Calculated properties

gaseous AlH(SiMe3), name: hydrido(trimethylsilyl)aluminium by ωB97X-D3(BJ) → zero-point energy 3.193 eV
gaseous SeI2⁻, doublet, anion of: selenium diiodide by ωB97X-D3(BJ) → zero-point energy 0.021 eV
gaseous Ni(CO)3(N2)⁺, doublet, cation of: tricarbonyl(dinitrogen)nickel by ωB97X-D3(BJ) → zero-point energy 0.813 eV
gaseous Mn(O2CH)⁺, sextet, cation of: (formato)manganese by ωB97X-D3(BJ) → zero-point energy 0.648 eV, lowest harmonic wavenumber 328 cm-1, highest harmonic wavenumber 3162 cm-1
gaseous InH3(OMe2), name: (dimethyl ether)trihydridoindium by ωB97X-D3(BJ) → zero-point energy 2.731 eV
gaseous Ni(MeCp)(allyl)⁻, doublet, anion of: (allyl)(methylcyclopentadienyl)nickel by ωB97X-D3(BJ) → zero-point energy 4.836 eV
gaseous ReO2(OH)⁻, doublet, anion of: hydroxodioxorhenium by ωB97X-D3(BJ) → zero-point energy 0.506 eV, lowest harmonic wavenumber 173 cm-1, highest harmonic wavenumber 3823 cm-1
gaseous GaBr2⁻, singlet, anion of: gallium dibromide by ωB97X-D3(BJ) → zero-point energy 0.029 eV
gaseous TaO(OMe)⁺, doublet, cation of: methoxooxotantalum by ωB97X-D3(BJ) → zero-point energy 1.234 eV, lowest harmonic wavenumber 103 cm-1, highest harmonic wavenumber 3205 cm-1
gaseous TaCl5(OH2)⁺, doublet, cation of: aquapentachlorotantalum by ωB97X-D3(BJ) → zero-point energy 0.865 eV
gaseous SiMe2(vinyl)⁻, singlet, anion of: dimethyl(vinyl)silicon by ωB97X-D3(BJ) → zero-point energy 3.111 eV
gaseous FeH(CO)4, name: tetracarbonylhydridoiron by ωB97X-D3(BJ) → zero-point energy 1.116 eV
gaseous MoOBr3⁺, singlet, cation of: tribromooxomolybdenum by ωB97X-D3(BJ) → zero-point energy 0.188 eV, lowest harmonic wavenumber 88 cm-1, highest harmonic wavenumber 1153 cm-1
gaseous RhI⁻, doublet, anion of: rhodium monoiodide by ωB97X-D3(BJ) → zero-point energy 0.012 eV, harmonic wavenumber 195 cm-1
gaseous BCl2(NHMe), name: dichloro(methylamino)borane by ωB97X-D3(BJ) → zero-point energy 1.711 eV
gaseous CH2Br⁻, singlet, anion of: bromomethyl radical by ωB97X-D3(BJ) → zero-point energy 0.606 eV